Computed values

| formula | case | method | remark | result |
|---|---|---|---|---|
| Si(100)-(2×1):H,OH with one of each on every dimer and all OH along the same edge of the row | C atom (in C2H4O; bonded to 3 H and C) of reacted MeCHO (inserted into a surface Si-Si bond), coverage 0.85 × 10¹⁴ cm⁻² | HSE06 ΔSCF on r²SCAN+rVV10 geometries | not checked against measurements; other products may be lower | core-level C 1s binding-energy shift (relative to C bonded to 3 H and C in gaseous MeCHO) -2.12 eV |
| bare Ru(0001) | C atom (bonded to 2 H, N and C; C-N 1.45 Å, C-C 1.53 Å) of intact adsorbed Hf(NEtMe)4, coverage 0.63 per nm² | PBEsol ΔSCF on r²SCAN+rVV10 geometries | not checked against measurements; the hole is probably overscreened in this small cell; a charge-transfer final state, so the main line may lie higher | core-level C 1s binding-energy shift (relative to C bonded to 2 H, N and C in gaseous Hf(NEtMe)4, after adding the adsorbate-free surface's work function) 0.38 eV |
| α-cristobalite SiO$_{2}$(101) slab with single (Q3) silanols at a coverage of 4.9 nm⁻² | C atom (in C2H6Al; bonded to 3 H and Al; one of 2 alike) of the adsorbed product of the step O-SiMe3* + Al2Me6 → O-Al2Me5* + SiMe4 (earlier: SiMe3(NMe2) binds at O-H and loses NMe2 as HNMe2), coverage 0.61 × 10¹⁴ cm⁻² | r²SCAN ΔSCF on r²SCAN+rVV10 geometries | not checked against measurements; the product may have lower forms | core-level C 1s binding-energy shift (relative to C bonded to 3 H and Al in gaseous Al2Me6) -0.31 eV; initial-state part of the C 1s shift (relative to C bonded to 3 H and Al in gaseous Al2Me6) 0.21 eV; final-state (screening) part of the C 1s shift (relative to C bonded to 3 H and Al in gaseous Al2Me6) -0.52 eV |
| bare β-Si3N4(0001) | C atom (in C2H5S; bonded to 2 H, C and S) of reacted EtSH (split into C2H5S (on N and Si) and H (on Si)), coverage 0.67 per nm² | r²SCAN ΔSCF on r²SCAN+rVV10 geometries | not checked against measurements; the surface is metastable, as it has a lower form; other products may be lower | core-level C 1s binding-energy shift (relative to C bonded to 2 H, C and S in gaseous EtSH) -0.61 eV; initial-state part of the C 1s shift (relative to C bonded to 2 H, C and S in gaseous EtSH) 1.05 eV; final-state (screening) part of the C 1s shift (relative to C bonded to 2 H, C and S in gaseous EtSH) -1.66 eV |
| hydroxylated monoclinic HfO2(-111), with 2.3 terminal OH and 2.3 bridging OH per nm² | C atom (bonded to 2 H and 2 C) of intact adsorbed Si(nPr)(OMe)3, coverage 0.76 per nm² | r²SCAN ΔSCF on r²SCAN+rVV10 geometries | not checked against measurements | core-level C 1s binding-energy shift (relative to C bonded to 2 H and 2 C in gaseous Si(nPr)(OMe)3) -1.24 eV; initial-state part of the C 1s shift (relative to C bonded to 2 H and 2 C in gaseous Si(nPr)(OMe)3) -0.11 eV; final-state (screening) part of the C 1s shift (relative to C bonded to 2 H and 2 C in gaseous Si(nPr)(OMe)3) -1.13 eV |
| 0.5 ML O(3-fold hollow)/Mo(110)-(2×1) | C atom (bonded to 3 H and Si; one of 3 alike) of intact adsorbed SiMe3(OMe), coverage 0.89 × 10¹⁴ cm⁻² | PBEsol ΔSCF on r²SCAN+rVV10 geometries | not checked against measurements; at best metastable, as a reacted form is lower | core-level C 1s binding-energy shift (relative to C bonded to 3 H and Si in gaseous SiMe3(OMe), after adding the adsorbate-free surface's work function) -0.55 eV |
| hydroxylated alpha-phase Al$_{2}$O$_{3}$ (0001) with 15.3 × 10¹⁴ bridging OH groups per cm² | C atom (in a molecule with no bond to the surface; bonded to 3 H and O) of intact adsorbed MeOH, coverage 0.73 × 10¹⁴ cm⁻² | r²SCAN ΔSCF on r²SCAN+rVV10 geometries | not checked against measurements | core-level C 1s binding-energy shift (relative to C bonded to 3 H and O in gaseous MeOH) -1.44 eV; initial-state part of the C 1s shift (relative to C bonded to 3 H and O in gaseous MeOH) -0.36 eV; final-state (screening) part of the C 1s shift (relative to C bonded to 3 H and O in gaseous MeOH) -1.08 eV |